First-principles data

formula & experiment & method & n$_{b}$ & refractive index n for polarisation along θ = 1° from z, φ = 180° from x & refractive index n for polarisation along θ = 89° from z, φ = 0° from x \\
\hline
ferroelectric CsH$_{2}$PO$_{4}$ & CsH2PO4 (P21/m): refractive index = 1.524 (at 589 nm, greatest principal value, optical microscopy) & DFT (r2SCAN) & 1.510 & 1.517 & 1.535 \\